Computed values

r²SCAN, from the optical spectrum gives K$_{5}$C$_{3}$N$_{6}$ [Im$\bar{3}$m, no. 229] a Drude plasma energy ħω_p of 0.90 eV.

r²SCAN, from the optical spectrum gives L21 AlMnRh$_{2}$ a Drude plasma energy ħω_p of 4.21 eV.

r²SCAN+D4, from the optical spectrum predicts that Er$_{4}$Sb$_{3}$Te [Pmmm, no. 47] has a Drude plasma energy ħω_p of 3.67 eV.

r²SCAN, from the optical spectrum gives SnAl$_{3}$Ca$_{2}$ [Cm, no. 8] a Drude plasma energy ħω_p of 3.78 eV.

r²SCAN, from the optical spectrum gives ScY$_{2}$Ge$_{2}$ [P4/mbm, no. 127] a Drude plasma energy ħω_p of 2.83 eV.

r²SCAN, from the optical spectrum predicts that AgAu5Si [P4/mmm] has a Drude plasma energy ħω_p of 7.29 eV.

r²SCAN, from the optical spectrum predicts that Ti$_{3}$HfC$_{4}$ [Pm$\bar{3}$m, no. 221] has a Drude plasma energy ħω_p of 3.43 eV.

r²SCAN, from the optical spectrum gives cubic perovskite MoSrO$_{3}$ a Drude plasma energy ħω_p of 3.36 eV.

PBEsol, from the optical spectrum gives Al$_{4}$V$_{2}$Sc [I4/mmm, no. 139] (wavelength: 633, thickness: 10) a Drude plasma energy ħω_p of 3.34 eV.

r²SCAN+rVV10, from the optical spectrum predicts that Mo$_{13}$Ti$_{3}$ [Amm2, no. 38] has a Drude plasma energy ħω_p of 6.16 eV.

r²SCAN, from the optical spectrum predicts that Sc2ZnN [P63/mmc] has a Drude plasma energy ħω_p of 3.18 eV.

r²SCAN, from the optical spectrum gives PuSb [P4/mmm, no. 123] a Drude plasma energy ħω_p of 3.43 eV.

r²SCAN, from the optical spectrum predicts that TaTi$_{3}$N$_{2}$ [Cmcm, no. 63] has a Drude plasma energy ħω_p of 4.10 eV.

r²SCAN, from the optical spectrum gives BaCaAg [P21/c] a Drude plasma energy ħω_p of 2.42 eV.

r²SCAN, from the optical spectrum gives Mn$_{3}$Ti$_{2}$Ge [P6$_{3}$/mmc, no. 194] a Drude plasma energy ħω_p of 2.24 eV.

r²SCAN, from the optical spectrum gives Mn3C [Pnma] a Drude plasma energy ħω_p of 2.38 eV.